Computed values

formula & system & functional & remark & result \\
\hline
bare monoclinic ZrO2(001) & ordered monolayer of the thiol C18H38S (R-SH → RS* + H*, R = octadecyl, H* on a surface anion), 2.48 molecules per nm², 2 per cell & r²SCAN+rVV10 on rev-vdW-DF2 geometries & this kind of calculation missed its lab check; such changes were mostly too negative; the surface may rebuild to a lower form; includes a rearrangement of the surface & change in work function on coating (the step in the vacuum level, with no band bending) -0.55 eV \\
bare Pt(111) & ordered monolayer of the alkyne C14H26 (R-C≡CH → RCC* + ½ H2, R = dodecyl), 3.75 molecules per nm², 1 per cell & BEEF-vdW on rev-vdW-DF2 geometries & this kind of calculation missed its lab check; such changes were mostly too negative & change in work function on coating -2.21 eV \\
bare θ-TaN(0001), ending in Ta & ordered monolayer of the thiol C12H26S (R-SH → RS* + ½ H2, R = dodecyl), 3.84 molecules per nm², 2 per cell & r²SCAN+rVV10 on rev-vdW-DF2 geometries & this kind of calculation missed its lab check; such changes were mostly too negative & change in work function on coating -2.00 eV \\
hydroxylated α-phase Al₂O₃ (11̄02) bearing 4.1/nm² terminal OH and 4.1/nm² bridging OH & ordered monolayer of the aminosilane C12H29NSi (O-H* + R-SiMe2(NMe2) → O-SiMe2R* + HNMe2, R = octyl), 2.05 molecules per nm², 1 per cell & r²SCAN+rVV10 on rev-vdW-DF2 geometries & this kind of calculation missed its lab check; such changes were mostly too negative & change in work function on coating (the step in the vacuum level, with no band bending) 0.22 eV \\
Cu(100) (clean surface) & ordered monolayer of the phosphonic acid C2H7O3P (R-PO(OH)2 → RPO3H* + ½ H2, R = ethyl), 4.51 molecules per nm², 2 per cell & BEEF-vdW on rev-vdW-DF2 geometries & this kind of calculation missed its lab check; such changes were mostly too negative & change in work function on coating -0.80 eV \\
pristine RuAl(110) & ordered monolayer of the phosphonic acid C6H7O3P (R-PO(OH)2 → RPO3H* + ½ H2, R = phenyl), 3.19 molecules per nm², 2 per cell & optB88-vdW on rev-vdW-DF2 geometries & this kind of calculation missed its lab check; r2SCAN+rVV10's magnetism here may be an artefact; such changes were mostly too negative; noisy by about 0.05 eV; a ring has leant over, and binds through its carbons & change in work function on coating -0.21 eV \\
Ta(110) (clean surface) & ordered monolayer of the carboxylic acid C12H25NO2 (R-COOH → RCOO* + ½ H2, R = 11-aminoundecyl), 4.35 molecules per nm², 1 per cell & optB88-vdW on rev-vdW-DF2 geometries & this kind of calculation missed its lab check; such changes were mostly too negative; noisy by about 0.05 eV; a carboxylate has bent over, and binds through its carbon too & change in work function on coating -2.31 eV \\
bare Al(111) & ordered monolayer of the phosphonic acid C11H26NO3P (R-PO(OH)2 → RPO3H* + ½ H2, R = 11-aminoundecyl), 4.84 molecules per nm², 1 per cell & r²SCAN+rVV10 on rev-vdW-DF2 geometries & this kind of calculation missed its lab check; such changes were mostly too negative; a thicker slab binds a little more weakly & change in work function on coating -2.34 eV \\
hydroxylated rutile SnO2(110), with 4.7 terminal OH and 4.7 bridging OH per nm² & ordered monolayer of the silanetriol C6H8O3Si (O-H* + R-Si(OH)3 → O-Si(OH)2R* + H2O, R = phenyl), 3.11 molecules per nm², 2 per cell & r²SCAN+rVV10 on rev-vdW-DF2 geometries & this kind of calculation missed its lab check; sensitive to the slab's thickness; such changes were mostly too negative; the silanes aren't cross-linked; includes a rearrangement of the surface & change in work function on coating (the step in the vacuum level, with no band bending) 0.38 eV \\
bare w-ZnO(101̄0) & ordered monolayer of the carboxylic acid C9H18O2 (R-COOH → RCOO* + H*, R = octyl, H* on a surface anion), 4.47 molecules per nm², 3 per cell & BEEF-vdW on rev-vdW-DF2 geometries & this kind of calculation missed its lab check; such changes were mostly too negative & change in work function on coating (the step in the vacuum level, with no band bending) -0.52 eV \\
Si(111) surface whose outermost atoms are each bonded to one terminal H & ordered monolayer of the alkene C8H7F9 (Si-H* + R-CH=CH2 → Si-CH2CH2R*, R = 1H,1H,2H,2H-perfluorohexyl), 3.13 molecules per nm², 2 per cell & BEEF-vdW on rev-vdW-DF2 geometries & this kind of calculation missed its lab check; such changes were mostly too negative & change in work function on coating (the step in the vacuum level, with no band bending) 0.33 eV \\
pristine NiAl(110) & ordered monolayer of the carboxylic acid C12H22O2 (R-COOH → RCOO* + ½ H2, R = undec-10-enyl), 3.46 molecules per nm², 2 per cell & optB88-vdW on rev-vdW-DF2 geometries & this kind of calculation missed its lab check; such changes were mostly too negative; noisy by about 0.05 eV & change in work function on coating -1.35 eV \\
Ir(111) (clean surface) & ordered monolayer of the phosphonic acid C6H6F9O3P (R-PO(OH)2 → RPO3H* + ½ H2, R = 1H,1H,2H,2H-perfluorohexyl), 2.24 molecules per nm², 1 per cell & BEEF-vdW on rev-vdW-DF2 geometries & this kind of calculation missed its lab check; such changes were mostly too negative & change in work function on coating -0.76 eV \\
bare Re(0001) & ordered monolayer of the thiol C4H10S (R-SH → RS* + ½ H2, R = butyl), 4.36 molecules per nm², 2 per cell & optB88-vdW on rev-vdW-DF2 geometries & this kind of calculation missed its lab check; such changes were mostly too negative; noisy by about 0.05 eV & change in work function on coating -1.70 eV \\
clean hexagonal La₂O₃(0001) & ordered monolayer of the amine C12H27N (R-NH2 → RNH2*, R = dodecyl), 2.99 molecules per nm², 2 per cell & rev-vdW-DF2 & this kind of calculation missed its lab check; such changes were mostly too negative & change in work function on coating (the step in the vacuum level, with no band bending) -1.14 eV \\
bare rutile TiO2(110) & ordered monolayer of the amine C12H27N (R-NH2 → RNH2*, R = dodecyl), 2.61 molecules per nm², 1 per cell & BEEF-vdW on rev-vdW-DF2 geometries & this kind of calculation missed its lab check; sensitive to the slab's thickness; such changes were mostly too negative & change in work function on coating (the step in the vacuum level, with no band bending) -1.84 eV \\
Ag(111) (clean surface) & ordered monolayer of the phosphonic acid C6H7O3P (R-PO(OH)2 → RPO3H* + ½ H2, R = phenyl), 3.97 molecules per nm², 2 per cell & rev-vdW-DF2 & this kind of calculation missed its lab check; such changes were mostly too negative & change in work function on coating -0.67 eV \\
pristine AlN(101̄0) & ordered monolayer of the amine C8H19N (R-NH2 → RNH2*, R = octyl), 2.59 molecules per nm², 2 per cell & optB88-vdW on rev-vdW-DF2 geometries & this kind of calculation missed its lab check; such changes were mostly too negative; protons moved, so the layer isn't quite the equation's product & change in work function on coating (the step in the vacuum level, with no band bending) -0.94 eV \\
pristine TiN(100) & ordered monolayer of the phosphonic acid C6H2F5O3P (R-PO(OH)2 → RPO3H* + ½ H2, R = pentafluorophenyl), 3.2 molecules per nm², 2 per cell & r²SCAN+rVV10 on rev-vdW-DF2 geometries & this kind of calculation missed its lab check; such changes were mostly too negative & change in work function on coating 1.69 eV \\
bare tetragonal SrTiO3(001), TiO2-ended & ordered monolayer of the amine C10H6F17N (R-NH2 → RNH2*, R = 1H,1H,2H,2H-perfluorodecyl), 1.65 molecules per nm², 1 per cell & r²SCAN+rVV10 on rev-vdW-DF2 geometries & this kind of calculation missed its lab check; such changes were mostly too negative & change in work function on coating (the step in the vacuum level, with no band bending) -1.04 eV \\
Rh(111) (clean surface) & ordered monolayer of the carboxylic acid C13H23F3O2 (R-COOH → RCOO* + ½ H2, R = 12,12,12-trifluorododecyl), 3.22 molecules per nm², 1 per cell & optB88-vdW on rev-vdW-DF2 geometries & this kind of calculation missed its lab check; such changes were mostly too negative; noisy by about 0.05 eV & change in work function on coating -0.75 eV \\
bare β-Ga2O3(010) & ordered monolayer of the carboxylic acid C5H10O2 (R-COOH → RCOO* + H*, R = butyl, H* on a surface anion), 1.46 molecules per nm², 1 per cell & r²SCAN+rVV10 on rev-vdW-DF2 geometries & this kind of calculation missed its lab check; such changes were mostly too negative & change in work function on coating (the step in the vacuum level, with no band bending) -1.39 eV \\
pristine MgO(100) & ordered monolayer of the sulfonic acid C6H6O3S (R-SO3H → RSO3* + H*, R = phenyl, H* on a surface anion), 3.79 molecules per nm², 2 per cell & rev-vdW-DF2 & this kind of calculation missed its lab check; such changes were mostly too negative & change in work function on coating (the step in the vacuum level, with no band bending) -0.28 eV \\
pristine GaN(101̄0) & ordered monolayer of the carboxylic acid C11H5F17O2 (R-COOH → RCOO* + H*, R = 1H,1H,2H,2H-perfluorodecyl, H* on a surface anion), 3.04 molecules per nm², 1 per cell & rev-vdW-DF2 & this kind of calculation missed its lab check; such changes were mostly too negative & change in work function on coating (the step in the vacuum level, with no band bending) 0.10 eV \\